Calculated properties

α-cristobalite SiO2(101) with 4.9 single silanols per nm², band of the C-C stretch of CH2 bonded to two C (mixed with the rock of CH2 bonded to two C; wag of CH2 bonded to two C; the highest in wavenumber of 4 such; one mode per cell) at the reacting site after the step O-H* + Ir(EtCp)(cod) → O-Ir(cod)* + EtCpH (cod = 1,5-cyclooctadiene), 1.6 nm² cell by r²SCAN+rVV10 (remark: not checked against measurements; the product may have lower forms) → infrared intensity per cell for polarization perpendicular to the surface 1.0 km/mol